LDA gives a (110) surface slab of MnCoPtGa (≈8 Å thick, Co → Ir substitution at the outermost Co sites) a net magnetization of 1.1 μB per atom.
HISS gives a (1 1 0)-oriented Mg₃Gd₂Ni₂ surface (Cmmm, orthorhombic) (t_film = 7.6 Å) a net magnetization of 2.2 μB per atom.
BEEF-vdW predicts that the (100) surface of CdVO3 (Pnma) (21.4 Å film) has a net magnetization of 0.2 μB per atom.
HISS predicts that a (1 0 0)-oriented GdCuOSe surface (P4/nmm, tetragonal) (t_film = 3.9 Å) has a net magnetization of 1.8 μB per atom.
HSE06+D3(BJ) gives Cu₂MoCl₆ (R3, rhombohedral) a net magnetization of 0.2 μB per atom.
GGA-PBEsol gives a (0001) surface slab of CrPd₃Cu₃ (ca. 11 Å thick, in the ordered crystal's own setting) (remark: not the ground state) a net magnetization of 0.5 μB per atom.
GGA-PBEsol predicts that the (110) surface of NiTaO4 (I41md) (7.0 Å film) has a net magnetization of 0.2 μB per atom.
GGA-PBEsol gives a (0 0 1)-oriented alpha-Gd₂S₃ surface (t_film = 15.1 Å) a net magnetization of 2.8 μB per atom.
optB88-vdW gives a (1 0 0)-oriented TiCo₅ surface (Cmmm, orthorhombic) (t_film = 5.2 Å) (remark: doubtful) a net magnetization of 1.1 μB per atom.
r²SCAN gives a (1 0 0)-oriented Sc₄Ru₃Co surface (I4/mmm, tetragonal) (t_film = 4.4 Å) a net magnetization of 0.3 μB per atom.
HSE predicts that a (0 0 1)-oriented MnAu₆Ag₂ surface (C2/m, monoclinic) (t_film = 16.4 Å) has a net magnetization of 0.5 μB per atom.
BLYP gives a (101̄0)-oriented CrIr₂ surface (P6̄2m, hexagonal) (t_film = 18.5 Å) a net magnetization of 0.2 μB per atom.
HSE03 predicts that the (100) surface of Rh4Ni3Ge (I4/mmm) (3.8 Å film) has a net magnetization of 0.8 μB per atom.
BEEF-vdW predicts that a (1 0 0)-oriented Fe₂Pd₃Ni surface (C2/m, monoclinic) (t_film = 7.9 Å) has a net magnetization of 1.4 μB per atom.
HSE12 predicts that a (1 0 0)-oriented EuZnSbF surface (P4/nmm, tetragonal) (t_film = 8.5 Å) has a net magnetization of 1.8 μB per atom.
GGA-PBEsol predicts that a (1 1 0)-oriented TaMn₄Al₃ surface (P4/mmm, tetragonal) (t_film = 4.2 Å) has a net magnetization of 1.1 μB per atom.
GGA-PBEsol predicts that a (112̄0)-oriented RuCo₃Ni₃ surface (R3m, rhombohedral) (t_film = 3.8 Å) has a net magnetization of 1.1 μB per atom.
OFR2 gives WHfTiS₆ (P312, trigonal) a net magnetization of 0.2 μB per atom.
GGA-PBEsol predicts that a (0 0 1)-oriented ZrVSe₄ surface (P2₁, monoclinic) (t_film = 13.1 Å) has a net magnetization of 0.2 μB per atom.
HISS gives a (110) surface slab of WIr₃Co₂ (film thickness ~8 Å, plane indexed on the ordered lattice, Cu replacing the outermost Co atoms) (remark: doubtful: the run may have ended in a false, metastable or unconverged electronic or spin state) a net magnetization of 0.6 μB per atom.
r²SCAN predicts that the (100) surface of VO2 (P-1) (13.8 Å film) has a net magnetization of 0.3 μB per atom.
GGA-PBEsol gives the (10-10) surface of K2UF6 (P-62m) (5.7 Å film) a net magnetization of 0.2 μB per atom.
HSE predicts that a (1 0 1)-oriented UCuSb₂ surface (P4/nmm, tetragonal) (t_film = 7.8 Å) has a net magnetization of 0.7 μB per atom.
MS-B86bl predicts that a (101̄1)-oriented UHg₂ surface (P6/mmm, hexagonal) (t_film = 9.8 Å) has a net magnetization of 0.7 μB per atom.
r²SCAN predicts that a (1 1 0)-oriented Mn₂Fe₃Pt₂Ni₃ surface (P4mm, tetragonal) (t_film = 5.5 Å) (remark: not the ground state) has a net magnetization of 2.1 μB per atom.
HSE gives a (1 0 0)-oriented Li₂TlMnBr₆ surface (P1̄, triclinic) (t_film = 5.2 Å) a net magnetization of 0.4 μB per atom.
GGA-PBEsol predicts that a (0001) surface slab of MnIr₂Al₄ (ca. 13 Å thick, in the ordered crystal's own setting) has a net magnetization of 0.4 μB per atom.
GGA-PBEsol gives a (1 0 1)-oriented RhCo₄Al₅ surface (P4/mmm, tetragonal) (t_film = 11.2 Å) a net magnetization of 0.2 μB per atom.
r²SCAN+rVV10 predicts that BaFeO₆I (P312, trigonal) (remark: not the ground state) has a net magnetization of 0.6 μB per atom.
GGA-PBEsol gives a (0 0 1)-oriented CoPt₂ surface (Cmcm, orthorhombic) (t_film = 9.5 Å) a net magnetization of 0.9 μB per atom.
HSE predicts that Co3Ni (I4/mmm) has a net magnetization of 1.6 μB per atom.
SCAN+rVV10 gives HoMn2Si2 (I4/mmm) a net magnetization of 1.7 μB per atom. Experimentally, it has a saturation moment per atom of 1.33 μB (ThCr2Si2 type, powder, 4.2 K, at 20 kOe, Faraday method).